DFT results

When orthorhombic BaPdGe$_{3}$ [Fmm2, No. 42] is calculated with HSE06, the volume is 21.7 Å³/atom.
We ran HISS on CsF2 [I4/mmm] and found that its volume is 21.2 Å³/atom.
When BaSrAg2P2 [P-3m1] is calculated with vdW-DF2, the volume is 27.2 Å³/atom.
We ran HSE06 on La3Ni2Au [P4/mmm] (on the lattice of Y3Ni2Au) and found that its density of states within about 0.2 eV of the Fermi level is 0.676 states/eV per atom.
We ran r2SCAN on rhombohedral RbAlC$_{2}$O$_{6}$ [R$\bar{3}$, No. 148] and found that its lattice constant a is 4.715 Å, its lattice constant c is 18.98 Å, its density is 3.168 g/cm³ and its mean distance to the nearest neighbour is 1.502 Å.
When cubic Ti$_{3}$Sn [Pm$\bar{3}$m, No. 221] (-0.5% uniaxial strain along [111]) is calculated with HSE06, the lowest optical phonon at the zone centre (negative if imaginary) is 126.2 cm⁻¹.
We ran r2SCAN+SOC on cubic PdCu$_{4}$Sb [F$\bar{4}$3m, No. 216] (+1.12% shear strain between [001] and [110]) and found that its density of states within about 0.2 eV of the Fermi level is 0.387 states/eV per atom, its energy relative to the unstrained cell is 0.239 meV/atom and its shear stress is 0.504 GPa.
When cubic TiAu$_{2}$Al [Fm$\bar{3}$m, No. 225] is calculated with PET-OMAD-S (machine-learned potential), the energy of formation is -0.48 eV/atom.
When monoclinic Sr$_{2}$SiGeO$_{6}$ [P2$_{1}$, No. 4] is calculated with PBE0, the calculated band gap is 6.47 eV.
We ran SevenNet-l3i5 (machine-learned potential) on InFeF6 [P-1] (-1% uniaxial strain along [11-20]) and found that its volume is 15.0 Å³/atom.
When orthorhombic Cs$_{2}$Pd$_{3}$Se$_{4}$ [Fmmm, No. 69] is calculated with r2SCAN, the volume is 29.6 Å³/atom.
When rhombohedral BaAl$_{2}$TiO$_{6}$ [R$\bar{3}$, No. 148] is calculated with PET-OMat-S (machine-learned potential), the shear modulus (Hill average) is 81.30 GPa, the Young's modulus (Hill average) is 195.3 GPa, the elastic constant C11 is 268.8 GPa, the elastic constant C12 is 65.44 GPa, the elastic constant C13 is 36.80 GPa and the elastic constant C33 is 185.8 GPa.